With GGA-PBEsol, we obtain for ZrO2 (polar orthorhombic, No. 29) doped with In and Ta on 12.5% and 12.5% of the cation sites respectively (no applied stress, random alloy modelled by one Zr24In4Ta4O64 SQS, single-domain, axis convention: 1 the longest axis, 3 parallel to P on the fluorite-referenced branch) (remark: not checked against measurements) an elastic constant C11 of 311 GPa, an elastic constant C22 of 358 GPa, an elastic constant C33 of 346 GPa, an elastic constant C23 of 122 GPa, an elastic constant C13 of 91 GPa and an elastic constant C12 of 127 GPa. Calculations on layer-ordered wurtzite AlN with B on 16.7% of cation sites, filling one basal plane after the next adjacent one (fully relaxed Al40B8N48 supercell, single-domain) with r²SCAN (remark: not checked against measurements) yield an elastic constant C11 of 374 GPa, an elastic constant C12 of 124 GPa, an elastic constant C13 of 110 GPa, an elastic constant C33 of 398 GPa and an elastic constant C44 of 120 GPa. Calculations on o-Hf0.5Zr0.5O2 (Pca2₁, polar) (no applied stress, random alloy modelled by one Hf16Zr16O64 SQS, single-domain, axis convention: 1 the longest axis, 3 parallel to P on the fluorite-referenced branch) with DFT-LDA (remark: not checked against measurements) yield an elastic constant C11 of 419 GPa, an elastic constant C22 of 407 GPa, an elastic constant C33 of 388 GPa, an elastic constant C23 of 137 GPa, an elastic constant C13 of 133 GPa and an elastic constant C12 of 171 GPa. With HSE, we obtain for wurtzite-structure GaN containing 8.33 at.% magnesium and 8.33 at.% titanium relative to total cations (single-domain, fully relaxed Ga40Mg4Ti4N48 supercell, one special quasi-random structure) (remark: not checked against measurements) an elastic constant C11 of 336 GPa, an elastic constant C12 of 133 GPa, an elastic constant C13 of 103 GPa, an elastic constant C33 of 341 GPa and an elastic constant C44 of 91 GPa.